DFT results

formula; symmetry; case; theory; remark; result
low-density a-InGaZnO4 (ρ = 5.24 g/cm³); -; "In atom (bonded to 5 O; 3.97 Å from the defect) at an O vacancy (charge +2; the missing O was bonded to 2 Ga and 1 Zn; nearest metals Zn at 2.3 Å, Ga at 2.5 Å, Ga at 2.7 Å, In at 3.3 Å and Ga at 3.8 Å)"; r2SCAN; "not checked against measurements; a learned potential made the glass; includes a lasting rearrangement of the glass; without the cell's charged background, about 0.2 eV higher per unit of positive charge; with the core hole its sign may differ"; "initial-state In 1s core-level shift (CLS) from the mean In binding energy in the defect-free film 0.17 eV; initial-state ΔBE(In 1s) vs. the same atom without the defect 0.12 eV"
hydroxylated bixbyite In2O3(111) slab carrying 3.4 bridge-bonded OH per nm²; -; "band of the skeletal bend at Si bonded to three C and O (mixed with the skeletal bend at In bonded to six O; the lower in wavenumber of 2 such; one mode per cell) at the reacting site after the step O-H* + SiMe3(NMe2) → O-SiMe3* + HNMe2, lateral cell size 1.8 nm²"; PBEsol; "not checked against measurements; the product may have lower forms; less sure, as it couples to atoms that were held"; IR intensity per cell with the field normal to the surface 1.8 km/mol
CH3CHCH2 adsorbed on the (111) facet of NiSi2 with Si as the terminating layer; -; -; r2SCAN+rVV10//rev-vdW-DF2; the same calculation in rev-vdW-DF2 missed its lab check; "adsorption energy ΔE_ads (exothermic negative) -1.23 eV; formation energy w.r.t. CH4(g) + H2(g) 1.94 eV"
TiSi2; Fddd; vacancy-mediated ruthenium diffusion, replacing titanium, paired with a vacancy on the Ti sublattice, a shortest and c longest axis, rich limits from elemental solids or vacancy formation energy falling to zero, secondary compounds ignored; PBEsol on r2SCAN geometries; "the same calculation in r2SCAN missed its lab check; an upper bound; diffusion in real samples may be far faster"; "Q with thermal equilibrium vacancies (Ti-rich limit) 8.05 eV; Q with thermal equilibrium vacancies (Si-rich limit) 6.04 eV"
diamond cubic Si; -; Zn_i, total spin moment of 0 μB in the +2 charge state and 1 μB in the +1 charge state; HSE06; such values missed their lab check; "E(q = +2, Req of q = +1) − E(q = +2, Req of q = +2) 0.01 eV; Huang–Rhys factor in charge state +2, starting from the geometry of charge state +1 0.33; effective vibrational quantum ħΩ at charge +2 along the generalized coordinate Q between charge states +2 and +1 34 meV; E(q = +1, Req of q = +2) − E(q = +1, Req of q = +1) 0.01 eV; Huang–Rhys factor in charge state +1, starting from the geometry of charge state +2 0.32; effective vibrational quantum ħΩ at charge +1 along the generalized coordinate Q between charge states +2 and +1 33 meV"
initially clean Ru(0001) after adsorption of 7.9 H atoms per nm²; -; reaction H(g) → H(surface), lateral cell area of 0.76 nm²; rev-vdW-DF2//r2SCAN+rVV10; r2SCAN+rVV10 missed its lab check; avg. reaction energy, zero to current coverage -3.01 eV
an O vacancy with added 2 H near the interface of amorphous Al2O3 on bixbyite In2O3(001); -; 0.0 Å into the bixbyite In2O3 from interface 1; HISS; "one site in one model; a metastable level in HSE06; the passivant doesn't stay bonded at the defect; a nearby site is lower; a lower state of another sort isn't counted; its depth differs with its charge; the same calculation in HSE06 missed its lab check"; thermodynamic charge transition level ε(+4/+3) above the valence-band maximum of bixbyite In2O3 2.99 eV
gas-phase dissociative electron attachment e⁻ + Si(vinyl)Cl → SiCl⁻ + C2H3; -; -; ωB97M-V//ωB97X-D3(BJ); not checked against measurements; thermochemical reaction threshold ΔE(0 K) 2.55 eV
clean GaN(10-10); -; "surface Ga atom (bonded to 3 N, and to O of the adsorbate; level with the adsorbate-free surface's top heavy atom) beside intact adsorbed EtOH, adsorbed at an areal density of 1.01/nm²"; PBEsol ΔSCF on r2SCAN+rVV10 geometries; "its lab check passed, but had no case like this; its calibration, in a metal, may not carry over; at best metastable, as a reacted form is lower"; Ga 2p3/2 binding energy (referenced to the vacuum level of the adsorbate-free surface, calibrated to one measured line) 1121.76 eV
initially clean Cu(111) after adsorption of 13.7 F atoms per nm²; -; lateral cell area of 0.66 nm²; r2SCAN+rVV10; "a rebuilt layer, which a real surface needn't reach; from a provisional projection"; "mean ICOHP before the modification step for the back bonds to copper that remain intact, at a lifted surface copper atom bonded to 5 of the added fluorine atoms -0.91 eV; post-modification mean ICOHP of intact back-bonds to Cu, for lifted surface Cu bonded to 5 added F -0.08 eV"
the gas-phase reaction InMe2(vinyl) → InHMe2 + C2H2; -; -; r2SCAN-D4//PBE0-D3(BJ); not checked against measurements; reaction enthalpy change, ΔH_rxn (298 K) 166.9 kJ mol⁻¹
vapor-phase ligand metathesis of Ni(CH2CHCH2)2 with BH3 giving NiH(CH2CHCH2) and BH2CH2CHCH2; -; -; ωB97X-D3(BJ); -; "reacting Ni-C bond length in reactant 1 1.97 Å; Mayer bond order of the reacting Ni-C bond in the first reactant 1.75; Hirshfeld charge of Ni in the first reactant 0.10 e; B–H bond length (reacting bond, second reactant) 1.20 Å; Mayer's bond order for the reacting boron-hydrogen bond in the second-listed reactant 0.98; B Hirshfeld charge (reactant 2) 0.18 e"